First-principles data

Formula	Space group	System	Functional	Remark	Result
Y$_{3}$Sc$_{3}$FeSb$_{2}$	Amm2, no. 38	+1% uniaxial deformation along [010]	DFT-PBEsol	-	near-Fermi-level density of states (DOS, window half-width ≈ 0.2 eV) 1.043 states/eV per atom; E(ε) − E(0) 0.597 meV/atom; uniaxial stress σ (positive in tension) 0.803 GPa
NbTaCSi	R3m, no. 160	-	DFT (LDA)	-	near-Fermi-level density of states (DOS, window half-width ≈ 0.2 eV) 0.666 states/eV per atom; average band velocity magnitude at E$_{F}$ 4.912 10⁵ m/s
TiS2	P-3m1	+1.2% uniaxial strain along [1-100]	PBE+D3(BJ)	-	near-Fermi-level density of states (DOS, window half-width ≈ 0.2 eV) 0.170 states/eV per atom; average band velocity magnitude at E$_{F}$ 3.208 10⁵ m/s; E(ε) − E(0) 1.083 meV/atom; uniaxial stress σ (positive in tension) 1.612 GPa
MnSnBi	Fmmm, no. 69	-2.25% equibiaxial strain in (010), other strain components zero	DFT-PBE	-	near-Fermi-level density of states (DOS, window half-width ≈ 0.2 eV) 0.603 states/eV per atom; spin polarization around the Fermi energy -10.98 %; largest local spin magnetic moment μ$_{spin}$ 3.061 μ_B; average in-plane stress (tensile positive) -3.323 GPa
ordered NiGa$_{0.5}$Al$_{0.5}$	P4/mmm, no. 123	-	LDA (VWN)	-	near-Fermi-level density of states (DOS, window half-width ≈ 0.2 eV) 0.426 states/eV per atom; average band velocity magnitude at E$_{F}$ 6.923 10⁵ m/s
ordered Al$_{0.5}$In$_{0.5}$P	P4/mmm, no. 123	-	DFT (LDA)	-	near-Fermi-level density of states (DOS, window half-width ≈ 0.2 eV) 0.519 states/eV per atom
TiMoCN	R3m, no. 160	-	DFT (LDA)	-	near-Fermi-level density of states (DOS, window half-width ≈ 0.2 eV) 0.402 states/eV per atom; average band velocity magnitude at E$_{F}$ 5.134 10⁵ m/s
erbium orthotantalate (ErTaO$_{4}$)	I$\bar{4}$m2, no. 119	-	DFT (r2SCAN)	-	near-Fermi-level density of states (DOS, window half-width ≈ 0.2 eV) 0.880 states/eV per atom; spin polarization around the Fermi energy -100 %; largest local spin magnetic moment μ$_{spin}$ 2.903 μ_B
TaRuCoAl	P4mm, no. 99	-	DFT (LDA)	-	near-Fermi-level density of states (DOS, window half-width ≈ 0.2 eV) 0.570 states/eV per atom; average band velocity magnitude at E$_{F}$ 3.333 10⁵ m/s
PtCoO$_{2}$ delafossite	-	biaxially strained by -0.75% in the (0001) plane	optB88-vdW	doubtful	near-Fermi-level density of states (DOS, window half-width ≈ 0.2 eV) 0.192 states/eV per atom
InTe$_{2}$	P$\bar{3}$m1, no. 164	+2% equibiaxial strain in (001), other strain components zero	DFT-PBE	-	near-Fermi-level density of states (DOS, window half-width ≈ 0.2 eV) 0.607 states/eV per atom; E(ε) − E(0) 6.745 meV/atom; average in-plane stress (tensile positive) 1.815 GPa
Y$_{2}$Fe$_{2}$AlSb	Amm2, no. 38	-	DFT-PBEsol	-	near-Fermi-level density of states (DOS, window half-width ≈ 0.2 eV) 1.015 states/eV per atom; spin polarization around the Fermi energy -10.78 %; largest local spin magnetic moment μ$_{spin}$ 1.699 μ_B